DFT results

CoPd6Zn in P4/mmm, neutral Pd-on-Co antisite, 32-atom cell
functional: GGA-PBEsol
density of electronic states g(E) within roughly 0.4 eV on either side of the Fermi level: 1.104 states/eV per atom
electron spin polarization in an energy window around E_F: -27.55 %
total magnetization of the cell: 9.561 μ_B
largest on-site spin moment: 2.094 μ_B

Au4Cu4Ge in No. 139, (001) surface plane, 5.7 Å thick film
functional: r²SCAN
remark: doubtful
density of electronic states g(E) within roughly 0.2 eV on either side of the Fermi level: 0.201 states/eV per atom

CsRbPdH4 in No. 119
functional: AM05
electron effective mass m*: 0.85 m_e

ordered In0.5Ga0.5Te0.5S0.5 in No. 6
functional: vdW-DF2
energy relative to the composition-weighted average of Ga2TeS and In2TeS in their R3m forms: 11.55 meV atom⁻¹

SmPtSi in No. 109
functional: r²SCAN
density of electronic states g(E) within roughly 0.2 eV on either side of the Fermi level: 1.337 states/eV per atom
electron spin polarization in an energy window around E_F: 61.70 %
largest on-site spin moment: 5.216 μ_B

LaSn, (001) film, about 13 Å thick, with Ba for the outermost La
functional: HSE
density of electronic states g(E) within roughly 0.2 eV on either side of the Fermi level: 0.733 states/eV per atom

Sc3Ru2Au in No. 123, (110) surface plane, 9.2 Å thick film
functional: HSE
calculated bandgap energy: 0.0 eV

MgZnSe2 in Cm, neutral Se vacancy (site 2 of 8), 32-atom cell
functional: BEEF-vdW
calculated max. energy gap near E_F: 1.634 eV
calculated energy separation between the highest filled and lowest empty states: 1.634 eV

K2TiF5 in No. 71, (100) surface plane, 8.0 Å thick film
functional: GGA-PBEsol
net spin moment: 0.1 μB/atom

HfNi4P2 in P42/mnm, (001) surface, 8.8 Å film
functional: r²SCAN
calculated bandgap energy: 0.0 eV

Mg7BeC16 in No. 8, short dopant–dopant distance
functional: SCAN
calculated max. energy gap near E_F: 2.921 eV
calculated energy separation between the highest filled and lowest empty states: 2.921 eV

ScHf4Rh5 in No. 123, (110) surface plane, 4.6 Å thick film
functional: r²SCAN
specific surface energy: 1.6 J m-2

zirconium disulfide in No. 227, (001) surface plane, 7.7 Å thick film
functional: HISS
electron affinity (EA): 4.9 eV

BaIrPdO6 in No. 149, neutral Ba self-interstitial, relative to the pure elements, supercell of 27 atoms
functional: r2SCAN+rVV10
formation energy E_f: -4.1 eV

RbAgI2 in No. 119, (100) surface plane, 6.7 Å thick film
functional: GGA-PBEsol
remark: doubtful: the cell's symmetry or starting geometry may have kept it from a lower structure
electron affinity (EA): 2.5 eV

BaMgAgGa in No. 160, (11-20) surface plane, 7.0 Å thick film
functional: r²SCAN
remark: doubtful: it includes the strain energy of another functional's geometry
specific surface energy: 0.7 J m-2